Simulation summary

Calculations on the gas-phase reaction CH3C(O)OH + Si(NH2)4 → NH3 + Si(NH2)3(OC(O)(CH3)) (second reactant: a molecular model of an amino group; surface modeled: silicon nitride) with ωB97M-V//ωB97X-D3(BJ) (remark: not checked against measurements) yield a reaction enthalpy at 298 K of -46.1 kJ/mol, a Gibbs energy of reaction at 100 °C and 1 bar of -42.2 kJ/mol, a Gibbs energy of reaction at 200 °C and 1 bar of -40.5 kJ/mol, a Gibbs energy of reaction at 300 °C and 1 bar of -38.6 kJ/mol and a Gibbs energy of reaction at 400 °C and 1 bar of -36.6 kJ/mol. Calculations on the gas-phase reaction SiCl3OCH(CH3)2 → SiCl3OC(CH3)2 + H with PBE0-D3(BJ) (remark: not checked against measurements) yield a reaction enthalpy at 298 K of 380.6 kJ/mol and a reaction entropy at 298 K and 1 bar of 126 J/(mol K). Calculations on the gas-phase reaction Sc(MeCp)3 + NH3 → Sc(MeCp)2(NH2) + MeCpH with PBE0-D3(BJ) (remark: not checked against measurements) yield a reaction enthalpy at 298 K of 17.4 kJ/mol and a reaction entropy at 298 K and 1 bar of 58 J/(mol K). Calculations on the gas-phase reaction Mo(PhEt)2 → Mo(cyclo[C(CH2)CHCHCHCHCH])(PhEt) + CH3 (PhEt: ethylbenzene) with PBE0-D3(BJ) (remark: not checked against measurements) yield a reaction enthalpy at 298 K of 306.9 kJ/mol and a reaction entropy at 298 K and 1 bar of 179 J/(mol K). Calculations on the silyl-transfer reaction MoOCl4 + SiH4 → MoO(SiH3)Cl3 + HCl in the gas phase with CCSD(T)//ωB97X-D3(BJ) (remark: not checked against measurements) yield a reaction enthalpy at 298 K of 21.1 kJ/mol. With r²SCAN-D4//PBE0-D3(BJ), we obtain for the gas-phase reaction InMe3 + NH3 → InMe2(NH2) + CH4 (remark: not checked against measurements) a reaction enthalpy at 298 K of -49.5 kJ/mol. With r²SCAN-D4//ωB97X-D3(BJ), we obtain for the gas-phase protolysis Ir(acac)(CO)2 + CH3OH → Ir(CH3O)(CO)2 + Hacac (Hacac: acetylacetone (enol), acac: acetylacetonate) (remark: the same calculation in ωB97M-V missed its lab check on transition metals' reaction enthalpies) a reaction enthalpy at 298 K of 131.8 kJ/mol. Calculations on the gas-phase reaction SiF3(NEtMe) → SiHF3 + MeN=CHMe with ωB97M(2)//PBE0-D3(BJ) (remark: not checked against measurements) yield a reaction enthalpy at 298 K of 148.0 kJ/mol. Calculations on the gas-phase reaction SnCp2 + H2O → SnCp(OH) + CpH with ωB97M(2)//PBE0-D3(BJ) (remark: not checked against measurements) yield a reaction enthalpy at 298 K of 27.7 kJ/mol. Calculations on the gas-phase reaction ZnI2 + H2S → ZnI(SH) + HI with PBE0-D3(BJ) (remark: not checked against measurements) yield a reaction enthalpy at 298 K of 55.6 kJ/mol and a reaction entropy at 298 K and 1 bar of 13 J/(mol K). With CCSD(T)//ωB97X-D3(BJ), we obtain for the gas-phase formation of SiHClI2 and H2 from SiH2I2 and HCl by protonolysis a reaction enthalpy at 298 K of -74.2 kJ/mol. With optB88-vdW//PBE0-D3(BJ), we obtain for the gas-phase reaction SiClF3 → SiF3 + Cl a reaction enthalpy at 298 K of 464.8 kJ/mol.